At the DD-PBE0 on HSE06 geometries level, C on B's site next to a vacancy of B in BN (F-43m) (charge +1, spin 3/2, about Cs symmetry, nucleus: B with 4 N at 1.53 to 1.57 Å, 3.08 Å from the atom with the most spin, mean of 2 alike) (remark: the sign means little, as η is near 1) shows an e²qQ/h for ¹¹B of 0.23 MHz.